cubic indium germanate in Fd-3m, no. 227 by PBE => length of lattice vector a 9.872 Å
tetragonal RuPd2NiGe2(001) slab in P-4m2, no. 115, 6.4-Å-thick slab by PBEsol => DOS near EF (about ±0.2 eV) 1.145 states/eV per atom
sphalerite-type cadmium selenide by HSE06@PBE => theoretical direct band gap 1.394 eV [expt.: band gap = 1.7 eV (zincblende, 300 K)]
LiNbO3 in C2/c, (001) surface, 19.6 Å film by r2SCAN => electron affinity (EA) 3.28 eV [expt.: LiNbO3 (R3c): electron affinity = 1.5 eV]
orthorhombic AlW2(001) slab in Fmmm, no. 69, 13.1-Å-thick slab by r2SCAN (remark: doubtful: it includes the strain energy of another functional's geometry) => γ_surf 3.96 J/m^2
chalcopyrite copper gallium diselenide(110) slab, 7.9-Å-thick slab by LDA => ionization potential 5.34 eV
rhombohedral ordered Zr0.5Ti0.5N in R-3m, no. 166, neutral vacancy on the titanium sublattice (VTi), 28-atom supercell, elemental reference states by MACE-MPA-0 (machine-learned potential) => energy of formation 3.29 eV
rhombohedral Al2CS in R-3m, no. 166, neutral vacancy on the sulfur sublattice (VS), periodic cell with 28 atoms by PBEsol => mean radial displacement of the defect's first coordination shell (positive outward) -0.002 Å, maximum host-atom displacement 0.065 Å
triclinic Ga4Al2As3P3 in P1, no. 1 by MACE-MPA-0 (machine-learned potential) => B0 81 GPa
MgLa2TiO6 in P21/c, (010) surface, 5.6 Å film by LDA => ionization potential 5.54 eV
Sn2NBr, free-standing 2D crystal by PBE => ionization potential 5.42 eV
monoclinic ordered In0.25Ga0.25Al0.5N in Cm, no. 8, sulfur dopant on a nitrogen site (SN) (site 1 of 8), 1 of 16 replaced by r2SCAN => length of lattice vector a 12.05 Å, cell length b 3.270 Å, cell parameter along the c axis 11.43 Å, average nearest-neighbor distance at the 4-coordinate dopant site 2.291 Å, volume change per atom 4.611 %
tetragonal ordered In0.25Ga0.25Al0.5Sb in I-42m, no. 121 by PBEsol => formation energy from the elements -0.10 eV atom⁻¹
cubic ordered Cs0.25Rb0.75 in Fm-3m, no. 225 by r2SCAN => DOS near EF (about ±0.4 eV) 0.911 states/eV per atom
orthorhombic HfZr2CN2(010) slab in Imm2, no. 44, 9.2-Å-thick slab by PET-MAD-S 1.6 (machine-learned potential) => γ_surf 1.58 J/m^2
orthorhombic BaPbTi2O6 in Imm2, no. 44 by r²SCAN+rVV10 (remark: doubtful: the cell and its end members may not have kept one structure) => enthalpy of mixing ΔH_mix from the Amm2 end members BaTiO3 and PbTiO3 2.032 meV/atom